{"formula": "amorphous Si3N4 with 4.3 NH2 and 4.3 NH per nm²", "case": "band of the antisymmetric Si-N stretch of NH bonded to two Si (one mode per cell), 1.2 nm² cell", "xc": "r2SCAN+rVV10", "remark": "one small patch, and a learned potential made the glass", "share of the named motion in the band [%]": 75}
{"formula": "silicon and cerium co-doped ZrO2, antipolar orthorhombic phase (Pbca), at 3.12% and 3.12% of cation sites, respectively", "case": "zero pressure, one Zr30SiCeO64 SQS", "xc": "r2SCAN+rVV10", "effective coordination number of Si": 4.7, "mean bond length of Si [Å]": 1.767, "effective coordination number of Zr": 6.8, "mean bond length of Zr [Å]": 2.148, "effective coordination number of Ce": 6.7, "mean bond length of Ce [Å]": 2.257}
{"formula": "gas-phase addition reaction Rh[MeC(NMe)2](CO)2 + GeH4 → RhH[MeC(NMe)2](GeH3)(CO)2", "case": "Me-amd: N,N'-dimethylacetamidinate", "xc": "ωB97M-V//ωB97X-D3(BJ)", "remark": "this method missed its lab check on activation energies", "activation enthalpy at 298 K (from separated reactants, singlet path) [kJ/mol]": 39.3}
{"formula": "reaction SiH2(SiH3)-SiH3 + HF2⁻ (Si-Si cleavage, aqueous, Si cluster model)", "case": "1 M etchant, no further explicit water, associative path", "xc": "B3LYP-D4/C-PCM", "remark": "this method missed its lab check; with so few waters the barrier may be far off", "Gibbs energy rise at 25 °C (between the two points that set ωB97M-V's barrier) [kJ/mol]": 100.4}
{"formula": "a shorted capacitor of wurtzite Al0.67Sc0.33N (0001) between Mo(110) electrodes", "case": "8 cation planes thick, ordered alloy with zigzag chains of the rarer cation, bcc Mo strained to fit the film, abrupt single-domain model, with Sc in place of all the outermost cations at its top interface", "xc": "PBEsol on r2SCAN+rVV10 geometries", "remark": "not checked against measurements; carriers spilled into the film in r2SCAN+rVV10, so barriers and fields reflect a pinned band edge, not the interface", "difference between the polarities in the two interfaces' mean electron barrier (polarized up minus down) [eV]": 0.90}
{"formula": "amorphous indium gallium zinc oxide with an atomic ratio of In:Ga:Zn = 5:1:3", "case": "Zn atom (bonded to 4 O; 3.37 Å from the defect) at an O vacancy with one H 2.5 Å away (charge -1; as H on metal; the missing O was bonded to 3 In and 1 Zn; the metals nearest to the vacant site are In at 1.6 Å, In at 1.8 Å, Zn at 2.7 Å, In at 2.7 Å and In at 3.3 Å)", "xc": "r²SCAN", "remark": "such values missed their lab check; a learned potential made the glass; metals trap two of the electrons, and in HSE06 such forms are almost never as stable as charge +1", "quadrupole coupling C_Q of ⁶⁷Zn [MHz]": -6.5, "field-gradient asymmetry η": 0.68}
{"formula": "rutile GeO2", "case": "Cu dopant on a Ge site, +1 charge state, total spin 2, close to C2v", "xc": "r2SCAN on HSE06 geometries", "remark": "not a gapped ground state in this method", "net spin on all the Cu atoms [electrons]": 1.07, "net spin on all the Ge atoms [electrons]": -0.06, "net spin on all the O atoms [electrons]": 2.99}
{"formula": "amorphous In-Ga-Zn oxide (In:Ga:Zn = 10:1:1)", "case": "Zn atom (bonded to 5 O at 1.91 to 2.30 Å), defect-free, quenched sample 5", "xc": "r2SCAN with semicore states", "remark": "such values missed their lab check; a learned potential made the glass", "quadrupole coupling C_Q of ⁶⁷Zn [MHz]": -27.0}
{"formula": "interstitial oxygen near the interfaces of SiO2 on the polar basal faces of 4H-SiC", "case": "0.4 Å into the amorphous SiO2 from interface 2, the C face, (000-1), of 4H-SiC against SiO2, bonded to 1 C + 1 Si at charge +1, bonded to 3 Si at charge -2, Fermi level at the VBM of 4H-SiC, against O2 molecules", "xc": "r²SCAN", "remark": "one site in one model; not checked against measurements", "formation energy (charge +1) [eV]": 0.07, "formation energy (charge 0) [eV]": -1.26, "formation energy (charge -1) [eV]": 1.86, "formation energy (charge -2) [eV]": 4.24}
{"formula": "monoclinic HfO2", "sg": "P2_1/c, monoclinic", "case": "complex formed by an Al dopant on a Hf site and a Si dopant on a Hf site, charge 0, spin 1/2, about C1 symmetry, nucleus: Hf with 7 O at 2.03 to 2.32 Å, 2.14 Å from the atom with the most spin", "xc": "HSE06", "remark": "a lower, rearranged state exists; the isotropic part lacks core polarization", "isotropic ¹⁷⁷Hf hyperfine coupling a [MHz]": -13.7, "axial ¹⁷⁷Hf hyperfine coupling b (A∥ = a + 2b) [MHz]": -0.35}
{"formula": "Al vacancy near the interface of a SiO2 layer on the polar faces of Al0.25Ga0.75N", "case": "5.8 Å into the Al0.25Ga0.75N from interface 1, the metal face, (0001), of Al0.25Ga0.75N against SiO2, at a site bonded to 4 N, Fermi level at the VBM of Al0.25Ga0.75N, against fcc Al", "xc": "HISS", "remark": "one site in one model; not converged with the cell's size; an unsure charge correction; a hybrid's energy for a metal is a doubtful reference; not checked against measurements", "formation energy (charge -3) [eV]": 16.97}
{"formula": "Ru(C6H6)(chd) adsorbed on Ru(10-15) precovered with 1.2 chd per nm²", "case": "1.69 nm² cell, chd: 1,3-cyclohexadiene", "xc": "rev-vdW-DF2", "remark": "this method missed its lab check on clean surfaces; an adsorbate's ring lies on the surface, and has nearly left its metal", "adsorption energy (negative if bound) [eV]": -3.26}
{"formula": "amorphous indium gallium zinc oxide with an atomic ratio of In:Ga:Zn = 1:3:6", "case": "Zn atom (bonded to 4 O; 3.27 Å from the defect) at an O vacancy with one H 3.7 Å away (charge -1; as H on metal; the missing O was bonded to 1 Ga and 3 Zn; the metals nearest to the vacant site are Ga at 1.3 Å, Ga at 1.7 Å, Zn at 2.3 Å, Zn at 3.3 Å and Zn at 3.4 Å)", "xc": "r²SCAN", "remark": "such values missed their lab check; a learned potential made the glass; metals trap two of the electrons, and in HSE06 such forms are almost never as stable as charge +1", "quadrupole coupling C_Q of ⁶⁷Zn [MHz]": -15.8, "field-gradient asymmetry η": 0.49}
{"formula": "zinc blende ZnS", "case": "Au dopant on a Zn site, N↑ − N↓ equivalent to 1 μB at q = 0 and 0 μB at q = -1", "xc": "r²SCAN", "remark": "such energies were too low in their lab check", "vertical emission energy if radiative (electron capture at charge 0) [eV]": 1.75, "vertical photoionization energy (electron release from charge -1) [eV]": 2.23, "vertical emission energy if radiative (hole capture at charge -1) [eV]": 0.48, "vertical photoionization energy (hole release from charge 0) [eV]": 0.96}
{"formula": "alpha-MoO3", "sg": "Pnma", "case": "Se on O's site, on the 4c site with 1 Mo neighbours at a mean 1.67 Å", "xc": "HSE06", "distance from the Se atom to its nearest neighbour, O (charge +6) [Å]": 1.67, "displacement of the Se atom from the lattice site (charge +6) [Å]": 1.23, "distance from the Se atom to its nearest neighbour, O (charge +4) [Å]": 1.77, "displacement of the Se atom from the lattice site (charge +4) [Å]": 0.66, "distance from the Se atom to its nearest neighbour, O (charge +3) [Å]": 1.78, "displacement of the Se atom from the lattice site (charge +3) [Å]": 0.67}
{"formula": "polar orthorhombic (Pca21) HfO2 with Sr on 6.25% of the cation sites and Mo on 6.25% of the cation sites", "case": "stress-free, one quasi-random Hf28Sr2Mo2O64 cell, single domain, axis 1 the long one and 3 along the polarization as counted from fluorite", "xc": "r2SCAN+rVV10", "remark": "not checked against measurements", "piezoelectric constant d33,f of a clamped film (along c) [pm/V]": -5.11}
{"formula": "monoclinic Ga2O3", "case": "complex formed by a Ca dopant on a Ga site and a Ge dopant on a Ga site, global-minimum configuration found for each charge state", "xc": "HSEsol", "remark": "the supercell may bias an open shell's anisotropy; not checked against measurements", "slope of the formation energy with tensile biaxial strain in the (001) plane (charge +1, Fermi level at the valence band top) [meV/%]": -182, "slope of the formation energy with tensile strain under uniaxial stress along [100] (charge +1, Fermi level at the valence band top) [meV/%]": -30}
{"formula": "baddeleyite (ZrO2)", "case": "complex formed by a Cl dopant on an O site and a Nb dopant on a Zr site, global-minimum configuration found for each charge state", "xc": "r²SCAN", "remark": "the supercell may bias an open shell's anisotropy; not checked against measurements", "lowest principal value of the elastic dipole (positive if it expands the crystal) (charge +1, Fermi level at the valence band top) [eV]": -5.1, "middle principal value of the elastic dipole (positive if it expands the crystal) (charge +1, Fermi level at the valence band top) [eV]": 0.7, "highest principal value of the elastic dipole (positive if it expands the crystal) (charge +1, Fermi level at the valence band top) [eV]": 16.8}
{"formula": "three-coordinated Si defect (2 × Si, 1 × O neighbors) near the interface of Si(001) with a SiO2/HfO2 stack, SiO2 next to the Si", "case": "0.6 Å into the Si from interface 1, the upper (001) face of Si against SiO2, total charge 0, reaction: Si• + HCl → Si-Cl + H", "xc": "RPBE", "remark": "one path at one site in one model; not checked against measurements", "reaction energy from separated reactants to separated products [eV]": 1.28}
{"formula": "one adsorbed molybdenum atom at a step with a triangular microfacet (B type) on the (0001) surface of rhenium", "xc": "transition-state theory on RPBE with r2SCAN+rVV10's prefactor", "remark": "the same calculation in r2SCAN+rVV10 missed its lab check on barriers", "rate per path of hopping along the step's foot (25 °C) [s⁻¹]": 5.1e+07, "rate per path of hopping along the step's foot (100 °C) [s⁻¹]": 4.4e+08, "rate per path of hopping along the step's foot (250 °C) [s⁻¹]": 5e+09, "rate per path of hopping along the step's foot (400 °C) [s⁻¹]": 1.9e+10}
{"formula": "rutile SnO2", "sg": "P4_2/mnm, tetragonal", "case": "Cd dopant on a Sn site, -1 charge state, S = 1/2, approximate C2h symmetry", "xc": "DD-PBE0 on HSE06 geometries", "net spin on all the Cd atoms [electrons]": 0.14, "net spin on all the O atoms [electrons]": 0.87, "net spin on all the Sn atoms [electrons]": -0.01}
{"formula": "amorphous GaZnO_x (Ga/Zn = 1/1)", "case": "O atom (bonded to 1 Ga and 3 Zn; 2.95 Å from the defect) at an O vacancy holding one H (charge +1; as H on metal; the missing O was bonded to 2 Ga and 1 Zn; nearest metals Ga at 1.5 Å, Ga at 2.1 Å, Zn at 2.3 Å, Ga at 3.3 Å and Ga at 3.4 Å)", "xc": "HSE06 on r2SCAN geometries", "remark": "such values missed their lab check; a learned potential made the glass", "quadrupole coupling C_Q of ¹⁷O [MHz]": 1.58}
{"formula": "sinoite (Si2N2O)", "case": "Bi dopant on a Si site, global-minimum configuration found for each charge state", "xc": "r²SCAN", "remark": "not checked against measurements", "relaxation volume (charge 0) [Å³]": 14.2}
{"formula": "MoOCl4 adsorbed on (112)-oriented, Si-terminated tetragonal MoSi2 after predeposition of 16.9 Si atoms per nm²", "case": "simulation cell of 1.24 nm² in the surface plane", "xc": "optB88-vdW//rev-vdW-DF2", "remark": "the same calculation in rev-vdW-DF2 missed its lab check on clean surfaces; the surface itself rearranges; the layer rearranges into a lower form than its reference; it may split as it lands; the layer has a lower arrangement that the search missed", "change in adsorption energy from the clean surface (positive if weaker) [eV]": 0.02}
{"formula": "a-WO3", "case": "reaction W-O + HBr → W-Br + H-O of one molecule with one W-O bond, lowest value found among bonds of this type", "xc": "r2SCAN on r2SCAN+rVV10 geometries", "remark": "the same calculation in r2SCAN+rVV10 missed its lab check on reaction energies; a learned potential made the glass; its cells are open ones, with large voids; the search is unsure in glasses with a metal", "reaction energy (from the free gas and the empty glass, negative if favourable) [eV]": -1.04}
{"formula": "amorphous In-Ga-Zn oxide (In:Ga:Zn = 2:1:2)", "case": "Zn atom (bonded to 4 O; 2.34 Å from the defect) at interstitial H (charge -1; as a hydroxyl; nearest metals Zn at 2.3 Å, Zn at 2.4 Å, In at 2.4 Å, Zn at 2.5 Å and Ga at 3.3 Å)", "xc": "LAK on r2SCAN geometries", "remark": "such values missed their lab check; a learned potential made the glass; it may ionize in a larger cell; metals trap two of the electrons, and in HSE06 such forms are almost never as stable as charge +1", "quadrupole coupling C_Q of ⁶⁷Zn [MHz]": -14.8}
{"formula": "reactant complex of the gas-phase protolysis MoH2(EtCp)2 + CH3OH → MoH(CH3O)(EtCp)2 + H2", "case": "singlet state", "xc": "ωB97M-V//ωB97X-D3(BJ)", "remark": "not checked against measurements", "enthalpy at 298 K relative to the separated reactants [kJ/mol]": -30.8}
{"formula": "near-interface Ge dangling bond with two Si and one Ge back-bonds at SiO2 on strain-relaxed Si0.5Ge0.5(001)", "case": "0.5 Å into the Si0.5Ge0.5 from interface 2, total charge 0, reaction: Ge• + NH3 → Ge-NH2 + H", "xc": "RPBE + transition-state theory with a kT/h prefactor", "remark": "one path at one site in one model; the bonds that change differ from those named; the released atom ends up bonded, not free; not checked against measurements", "log10 of the zero-point-corrected reverse rate per second (at 125 °C)": 10.5, "log10 of the zero-point-corrected reverse rate per second (at 400 °C)": 11.7}
{"formula": "GaP", "sg": "F-43m, cubic", "case": "recoil event initiated on the phosphorus sublattice, primary knock-on atom with 4 bonds to Ga, directed along [0.32 -0.48 1], 26° from head-on with a bonded neighbor, aimed 1.0 Å wide of the Ga atom 2.1 Å ahead, 144-atom system at 0 K", "xc": "r2SCAN molecular dynamics", "remark": "not checked against measurements; may be off, as a trajectory didn't conserve energy well; from the kinematics of one head-on collision with a free atom", "minimum Xe ion energy to give the threshold recoil (for any lasting damage) [eV]": 60.5, "minimum electron energy to give the threshold recoil (for any lasting damage) [keV]": 384}
{"formula": "diamond cubic Si", "case": "complex formed by a Sn substitutional and a Te substitutional, charge +1, spin 1/2, about C3v symmetry, nucleus: Si with 3 Si at 2.33 to 2.34 Å and 1 Te at 2.63 Å, with the most spin, mean of 3 alike", "xc": "HSE06", "remark": "probably depends on the cell's size", "net spin on the atom (in its Voronoi cell) [electrons]": 0.095, "net s spin on the atom (in its PAW sphere) [electrons]": 0.002, "net p spin on the atom (in its PAW sphere) [electrons]": 0.031, "net d spin on the atom (in its PAW sphere) [electrons]": 0.001}
{"formula": "reaction Ni(CH2CHCH2)(Cp)* → Ni(Cp)* + CH2CHCH2* on Ni-terminated δ-Ni2Si(100) (axes b < a < c) precovered with 22.9 Ni per nm²", "case": "simulation cell of 1.05 nm² in the surface plane", "xc": "optB88-vdW//rev-vdW-DF2", "remark": "the same calculation in rev-vdW-DF2 missed its lab check on clean surfaces' barriers; the barrier may be too high, as the path starts above the reactants' lowest state; the program warned about an electronic state; no saddle was found on the path", "energy of the proposed path's top relative to the gas-phase reactant [eV]": -3.60}
{"formula": "MoC", "sg": "P-6m2", "case": "Ag migration by the vacancy mechanism, on C's site, paired with a vacancy of C, rich limits set by the pure elements or spontaneous vacancies, ignoring other compounds", "xc": "optB86b-vdW on r2SCAN geometries", "remark": "the same calculation in r2SCAN missed its lab check; an upper bound; diffusion in real samples may be far faster", "activation energy of diffusion with equilibrium vacancies (Mo-rich) [eV]": 3.74, "activation energy of diffusion with equilibrium vacancies (C-rich) [eV]": 4.19}